| Compound | Space group | System | Method | Remark | Result |
|---|---|---|---|---|---|
| Cs2GeF6 | Fm-3m | - | PET-MAD-S 1.6 (machine-learned potential) | - | bulk modulus 19 GPa |
| AgW | Cmmm | under 7.5 GPa | EAM (force field) | - | V/N 16 Å³ per atom |
| GaAlB2N4 | P-42m | - | MACE-MPA-0 (machine-learned potential) | - | GH 137.2 GPa; Hill-averaged Young's modulus 343.3 GPa; single-crystal elastic constant C11 324.9 GPa; single-crystal elastic constant C12 180.2 GPa; single-crystal elastic constant C13 168.5 GPa; single-crystal elastic constant C33 385.2 GPa |
| SnGe2Te3 | P3m1 | - | LDA | - | V/N 28 Å³ per atom |
| Ni6GeSi | P4/mmm | - | r2SCAN | - | theoretical band gap 0.0 eV |
| Ge3Si3N8 | R3 | - | PBE | - | V/N 11 Å³ per atom |
| Zn2SeTe | P3m1 | uniaxially strained by +3% along [0001], zero transverse strain | PBE | - | average nearest-neighbor distance 2.569 Å; shortest bond length from Se to its first coordination sphere 2.532 Å; maximum distance from Se to its first-shell neighbors 2.565 Å |
| BiInAsSb | R3m | on the lattice of BiAlAsSb | PBE | - | theoretical band gap 0.0 eV |
| Co3Cu3Ni2 | Pmm2 | on the lattice of Co3Pd3Ni2 | PBEsol | - | electronic density of states near the Fermi level (within about 0.2 eV) 1.335 states/eV per atom; degree of spin polarisation around EF -71.90 %; maximum spin magnetic moment on a single atom 1.729 Bohr magnetons |
| NaNbCl6 | - | sheet, +3% biaxial strain in its plane | PBEsol | - | E_vac − E_VBM 7.7 eV |
| Al4VNbSc2Sb4 | C222 | - | PET-OMat-S (machine-learned potential) | - | V/N 20 Å³ per atom |
| IrRu3 | P-6m2 | - | MACE-MPA-0 (machine-learned potential) | - | V/N 14 Å³ per atom |
| MgCd4Te5 | Imm2 | +1.2% biaxial strain in the (010) plane | PBE | - | V/N 36 Å³ per atom |
| Zn3SnO4 | Cm | - | HSE06@PBE | - | theoretical band gap 1.5 eV |
| Sn4Pb2SSe5 | Cm | - | PBE | - | formation energy from the elements -0.5 eV per atom |
| FeScO3 | R3c | - | PET-OMat-S (machine-learned potential) | without LO-TO splitting | maximum zone-center phonon frequency (no LO-TO splitting) 623 1/cm |